{"formula": "alpha-Al2O3", "sg": "R-3c", "case": "Ga on Al's site next to interstitial Cu, charge +2, spin 1/2, about C1 symmetry, nucleus: O with 1 Cu at 1.90 Å, 3 Al at 1.90 to 2.09 Å and 1 Ga at 2.17 Å, 1.9 Å from the atom with the most spin", "xc": "r²SCAN on HSE06 geometries", "¹⁷O CQ [MHz]": 2.74, "∫(ρ↑ − ρ↓) dV over the atom's Voronoi cell [electrons]": 0.110}
{"formula": "wurtzite ZnO", "case": "nearest-neighbor v_O–S_O pair, charge +1, spin 1/2, about Cs symmetry, nucleus: O with 4 Zn at 1.93 to 2.00 Å, 3.71 Å from the atom with the most spin, mean of 2 alike", "xc": "DFT-HSE06", "remark": "this charge is never the stable one", "principal component of A(¹⁷O) with the smallest absolute value [MHz]": -9.39, "¹⁷O principal hyperfine coupling constant (middle by magnitude) [MHz]": -9.42, "¹⁷O A-tensor eigenvalue of largest magnitude [MHz]": -19.7, "core contribution to the ¹⁷O Fermi contact term [MHz]": 2.64}
{"formula": "BN", "sg": "P6_3mc", "case": "B4 structure, fully relaxed (pure) shear in the (0001)[1-100] system", "xc": "DFT-r2SCAN", "strain normal to the shear plane at 21% shear strain [%]": 1.1, "strain normal to the shear plane at 24.5% shear strain [%]": 1.4}
{"formula": "amorphous In-Zn-O with In:Zn = 1:5", "case": "O atom (bonded to 1 In and 3 Zn; 3.20 Å from the defect) at an O vacancy holding two H (charge 0; as two H on metals; the missing O was bonded to 2 In and 2 Zn; nearest metals Zn at 1.9 Å, In at 2.2 Å, In at 2.5 Å, Zn at 2.7 Å and Zn at 3.6 Å)", "xc": "DFT-r2SCAN", "remark": "such values missed their lab check; a learned potential made the glass; the sign means little, as η is near 1", "C_Q (e²qQ/h) of ¹⁷O [MHz]": -1.58, "η (EFG)": 0.94}